- indium gallium zinc oxide (P2/m, monoclinic), (Si$_{Ga}$ + Va$_{In}$) complex, cation-ordered model, 6-fold O-coordinated In site, mean neighbour distance 2.19 Å, spin moment 2 μB at charge 0 and 1 μB at charge -1: DD-r²SCAN (remark: one charge is never the lowest (negative U); the same atoms are lower as another defect; such values missed their lab check) emission bandwidth at 0 K for electron capture by a center of charge 0 0.52 eV
- a-Si:H with C_H = 10 at.% (simulation cell: H$_{12}$Si$_{108}$), reaction Si-H + HCl → Si-Cl + H2 of one molecule with one Si-H bond, one bond (d = 1.5 Å) picked for its low-lying product, attacked Si with 1 H and 3 Si neighbours, leaving H with 1 Si neighbours: PBE0-D3(BJ) on r²SCAN+rVV10 geometries (remark: a learned potential made the glass) calculated E$_{LUMO}$ − E$_{HOMO}$ at Γ for the starting cell without the molecule 2.23 eV, calculated zone-center band gap of the supercell with the intact molecule next to the reaction site 2.23 eV, calculated electronic gap of the cell at k = 0 in the transition state (TS) 2.15 eV, calculated E$_g$(Γ) of the product cell 2.22 eV
- AlIr (Pm$\bar{3}$m, cubic), vacancy-assisted Bi migration, replacing iridium, with an iridium-site vacancy as its partner: optB86b-vdW on r²SCAN geometries (remark: not checked against measurements; an upper bound; activation energies built on it missed their lab check) migration barrier in all three dimensions 3.72 eV, highest saddle-point energy for solute jumps, relative to the most stable solute–vacancy pair 1.40 eV
- Cu(dmap)2 adsorbed on Al-terminated θ-CuAl2(001) precovered with 5.5 CH3 per nm², 1.83 nm² cell, dmap: 1-dimethylamino-2-propoxide: optB88-vdW//rev-vdW-DF2 (remark: the same calculation in rev-vdW-DF2 missed its lab check on clean surfaces; the surface itself rearranges; the layer rearranges into a higher form than its reference, and a lower one may exist; a bond is so stretched that an adsorbate may be little more than its pieces; the clean surface was searched harder than the layer) adsorption energy difference from the bare surface (positive if weaker) 1.05 eV